Calculated properties

(010)-oriented Fe3Mn surface (C2/m), 7.2 Å film
functional: DFT-LDA
remark: doubtful
mean distance to the nearest neighbour: 2.257 Å
distance between the film's outermost nuclei: 5.743 Å
shortest distance between two atoms: 2.197 Å

(001)-oriented TiHf2C3 surface (Immm), 19.1 Å film
functional: DFT (PBEsol)
mean distance to the nearest neighbour: 2.203 Å
distance between the film's outermost nuclei: 17.31 Å
shortest distance between two atoms: 2.133 Å

(110)-oriented InScYN3 surface (I4mm), 7.1 Å film
functional: DFT (PBE)
mean distance to the nearest neighbour: 2.255 Å
distance between the film's outermost nuclei: 4.822 Å
shortest distance between two atoms: 2.161 Å

AlCuCo2, (001)-cut slab, about 8 Å thick (on the ordered crystal's own axes), with Ti for the outermost Al
functional: DFT (PBEsol)
mean distance to the nearest neighbour: 2.388 Å
height between the outermost atoms: 6.631 Å
distance from a replaced site to the nearest atom of the rest of the film: 2.331 Å

(11-20)-oriented AlGa3SrBa surface (P3m1), 6.6 Å film
functional: DFT (PBEsol)
mean distance to the nearest neighbour: 2.827 Å
distance between the film's outermost nuclei: 4.607 Å
shortest distance between two atoms: 2.557 Å

alpha-GeTe (R3m), (11-20) surface, 4.2 Å film
functional: DFT (PBEsol)
mean distance to the nearest neighbour: 2.756 Å
distance between the film's outermost nuclei: 2.226 Å
shortest distance between two atoms: 2.756 Å

(001)-oriented Ni2RuSi6 surface (Immm), 5.8 Å film
functional: DFT (PBE)
mean distance to the nearest neighbour: 2.332 Å
distance between the film's outermost nuclei: 3.865 Å
shortest distance between two atoms: 2.318 Å

(010)-oriented AlGa3As2P2 surface (Cm), 3.9 Å film
functional: DFT (r2SCAN)
mean distance to the nearest neighbour: 2.318 Å
distance between the film's outermost nuclei: 2.591 Å
shortest distance between two atoms: 2.278 Å

(100)-oriented CoMnB2 surface (Pmn2_1), 7.5 Å film
functional: DFT (PBEsol)
mean distance to the nearest neighbour: 1.929 Å
distance between the film's outermost nuclei: 6.084 Å
shortest distance between two atoms: 1.777 Å

lanthanum tritelluride (Cmcm), freestanding sheet, 1 layer
functional: PBE+D3(BJ)
mean distance to the nearest neighbour: 3.171 Å
height between the outermost atoms: 9.435 Å
lattice constant a: 4.390 Å

(110)-oriented ordered PbS0.8Te0.2 surface (I4/m), 6.7 Å film
functional: DFT (PBEsol)
mean distance to the nearest neighbour: 2.736 Å
distance between the film's outermost nuclei: 5.120 Å
shortest distance between two atoms: 2.681 Å

(001)-oriented B1 sodium bromide surface, 8.9 Å film
functional: DFT (PBEsol)
mean distance to the nearest neighbour: 2.934 Å
distance between the film's outermost nuclei: 6.019 Å
shortest distance between two atoms: 2.899 Å